Simulation summary

compound & case & method & remark & result \\
\hline
clean Si(001)-2×1, with its top two layers of Ge & band of the Ge-H stretch of GeH bonded to three Ge (one mode per cell) at the reacting site after the step AsH3(g) → AsH2* + H* (at the two atoms of one dimer (bare Ge and bare Ge)), computational cell 2.4 nm² in area & PBEsol & not checked against measurements; the product may have lower forms; rough, from few k-points & I$_{IR}$ per cell (in-plane, x + y) 60 km/mol \\
alpha-cristobalite SiO$_2$ (101) surface carrying 4.9 × 10¹⁴ single silanols/cm² & band of the O-H stretch of OH bonded to Hf (mixed with the O-H stretch of OH bonded to Hf and In; one mode per cell) at the reacting site after the step Hf-O-H* + InMe3 → Hf-O-InMe2* + CH4 (earlier: HfCl4 binds at O-H and loses Cl as HCl, then H2O replaces the grafted group's Cl with OH, releasing HCl (three times)), computational cell 1.6 nm² in area & r2SCAN+rVV10 & not checked against measurements; the product may have lower forms & integrated IR absorption intensity per cell, polarised along the surface normal 27 km/mol \\